{"formula": "LiMgH3", "sg": "R-3, #148", "xc": "WC", "remark": "doubtful: it includes the strain energy of another functional's geometry", "E_f [eV atom⁻¹]": -0.3}
{"formula": "NbAsO5", "sg": "P4/n, #85", "case": "tantalum incorporated on the niobium sublattice (TaNb), 1/8 substitution", "xc": "r²SCAN", "lattice parameter along the a axis [angstrom]": 6.575, "lattice parameter c [angstrom]": 4.067, "average distance from the dopant site to its 5 nearest neighbors [angstrom]": 1.948, "change in cell volume per atom [%]": -0.195}
{"formula": "LaIrAl", "sg": "Pnma, #62", "case": "(010) surface, film 4.2 angstroms in thickness", "xc": "r2SCAN+SOC", "workfunction [eV]": 2.2}
{"formula": "orthorhombic BaCu2S2", "case": "neutral barium vacancy (VBa), vs. pure elements, 40 atoms/cell", "xc": "r2SCAN+D4", "formation energy [eV]": 4.6}
{"formula": "W2Mo", "sg": "Cmcm", "case": "(010) surface, 13.3 Å film", "xc": "r²SCAN", "electronic DOS in a window of about ±0.2 eV centered on the Fermi energy [states/eV per atom]": 0.612}
{"formula": "SrAg2GeS4", "sg": "I222, #23", "xc": "GW (G₀W₀@HSE06)", "photon energy at which the absorption coefficient reaches 10 μm⁻¹ [eV]": 3.589, "optical reflectance for 589 nm light [%]": 18.86, "refractive index n (λ = 589 nm)": 2.535, "extinction coefficient at 589 nm": 0.011, "refractive index n (λ = 193 nm)": 2.631, "extinction coefficient at 193 nm": 1.267}
{"formula": "ZnCo5Al3Si6", "sg": "C2/m", "case": "close pair", "xc": "r²SCAN", "electronic DOS in a window of about ±0.4 eV centered on the Fermi energy [states/eV per atom]": 0.234}
{"formula": "ReAgF6", "sg": "R-3, #148", "case": "iron incorporated on the rhenium sublattice (FeRe), 1/4 substitution", "xc": "HSE", "electronic DOS in a window of about ±0.4 eV centered on the Fermi energy [states/eV per atom]": 0.145, "spin polarization near the Fermi level [%]": 99.99, "net spin magnetic moment per cell [μ_B]": 9, "largest atomic spin magnetic moment [μ_B]": 4.148}
{"formula": "ScTlGeCl6", "case": "(11-20) film, about 10 Å thick (on the ordered crystal's own axes), with Br for the outermost Cl", "xc": "HSE", "valence band maximum below the vacuum level [eV]": 7.2}
{"formula": "Mg7Au", "sg": "Fm-3m", "xc": "HSE", "remark": "doubtful", "electronic DOS in a window of about ±0.4 eV centered on the Fermi energy [states/eV per atom]": 0.442}
{"formula": "Na2CrO4", "sg": "I-42m, #121", "xc": "WC", "remark": "doubtful: it includes the strain energy of another functional's geometry", "E_f [eV atom⁻¹]": -2.0, "observed": "Na2CrO4 (Cmcm): formation enthalpy = -317.6 kcal/mol (298 K)"}
{"formula": "CdSn4Se5", "case": "thin (001)-oriented layer, film thickness ~15 Å, {100}-oriented with respect to the parent cubic axes, Te in place of the outermost Se", "xc": "r²SCAN", "calculated energy gap [eV]": 0.0}
{"formula": "Zr2CoNiSb2", "sg": "I-42d", "xc": "GGA-PBEsol", "E_f [eV atom⁻¹]": -0.7}
{"formula": "Hf3Zr2SSe9", "sg": "Cm, #8", "case": "two-dimensional crystal, 2 layers thick", "xc": "rVV10", "cleavage energy [J m⁻²]": 0.4}
{"formula": "cubic spinel CuCr2O4", "case": "neutral oxygen self-interstitial (O_{i}), vs. pure elements, 28 atoms/cell", "xc": "SOGGA", "remark": "doubtful: it includes the strain energy of another functional's geometry", "formation energy [eV]": 1.7}
{"formula": "LaPtGe3", "sg": "I4mm, #107", "case": "(100) surface, film 9.0 angstroms in thickness", "xc": "TM", "remark": "doubtful: it includes the strain energy of another functional's geometry", "surface energy γ [J m⁻²]": 1.0}
{"formula": "Y15TaIr12Au4", "sg": "I4mm", "xc": "MS-PBEl", "electronic DOS in a window of about ±0.4 eV centered on the Fermi energy [states/eV per atom]": 0.539}
{"formula": "Zn6S5Te", "sg": "C2, #5", "case": "(100) surface, film 5.8 angstroms in thickness", "xc": "HISS", "remark": "doubtful: it includes the strain energy of another functional's geometry", "surface energy γ [J m⁻²]": 0.5}
{"formula": "Zn3CdHgSeTe4", "sg": "Pm, #6", "xc": "r²SCAN", "remark": "doubtful: it includes the strain energy of another functional's geometry", "E_f [eV atom⁻¹]": -0.5}
{"formula": "In2SnTeO8", "sg": "Cmmm, #65", "xc": "mTASK", "directional harmonic mean hole mass ⟨1/m_h*⟩⁻¹ [m_0]": 1.603}
{"formula": "ScCu6Si2", "sg": "P4/mmm, #123", "case": "hafnium incorporated on the scandium sublattice (HfSc), 1/4 substitution", "xc": "HSE", "electronic DOS in a window of about ±0.4 eV centered on the Fermi energy [states/eV per atom]": 0.268}
{"formula": "Rb2PbSn2Se4", "sg": "C2/m, #12", "xc": "GGA-PBEsol", "remark": "doubtful", "electron effective mass [m_0]": 0.49}
{"formula": "TiTa2Ru4Al", "sg": "P4/mmm", "case": "(110) surface, 8.7 Å film", "xc": "r2SCAN+SOC", "workfunction [eV]": 4.6}
{"formula": "LaSF", "sg": "P-6m2, #187", "case": "(11-20) surface, film 16.4 angstroms in thickness", "xc": "HSE", "calculated minimum direct band gap [eV]": 2.730, "observed": "bulk LaSF (tetragonal, PbFCl type, P4/nmm): optical gap = 3.0 eV (diffuse reflectance)"}
{"formula": "Ba2AgSi", "sg": "R3m, #160", "case": "(11-20) surface, film 9.1 angstroms in thickness", "xc": "LDA", "calculated energy gap [eV]": 0.0}
{"formula": "WB", "sg": "C2/c, #15", "case": "lead incorporated on the tungsten sublattice (PbW), 1/14 substitution", "xc": "rev-vdW-DF2", "remark": "doubtful: it includes the strain energy of another functional's geometry", "substitution energy E_sub [eV]": 7.0}
{"formula": "Sn3SiO8", "sg": "Immm, #71", "case": "indium incorporated on the tin sublattice (InSn) (site 1 of 2), 1/9 substitution", "xc": "HSE", "calculated largest energy gap near the Fermi level [eV]": 3.229, "calculated energy gap between occupied and unoccupied states [eV]": 0.000}
{"formula": "FeGe5N6O3", "sg": "P1, #1", "case": "dopants far apart", "xc": "HSE", "calculated largest energy gap near the Fermi level [eV]": 1.712, "calculated energy gap between occupied and unoccupied states [eV]": 0.872, "net spin magnetic moment per cell [μ_B]": 8, "largest atomic spin magnetic moment [μ_B]": 3.713, "defect–defect interaction energy (negative if attractive) [eV]": -0.044}
{"formula": "RbKSe5", "sg": "Cm, #8", "case": "(010) surface, film 21.0 angstroms in thickness", "xc": "HSE", "calculated energy gap [eV]": 1.7}
{"formula": "La2Cu4Ge3As", "sg": "P4mm, #99", "case": "zinc incorporated on the germanium sublattice (ZnGe) (site 1 of 3), 1/9 substitution", "xc": "GGA-PBEsol", "electronic DOS in a window of about ±0.4 eV centered on the Fermi energy [states/eV per atom]": 0.297}
{"formula": "PtV2S6", "case": "titanium incorporated on the vanadium sublattice (Ti_{V}) in a sheet, 1/6 substitution", "xc": "vdW-DF2", "remark": "doubtful", "workfunction [eV]": 6.0}
{"formula": "Fe3Ni2", "sg": "Pmna, #53", "case": "(100) surface, film 4.0 angstroms in thickness", "xc": "PBEsol+SOC", "magnetic moment [μB per atom]": 1.9}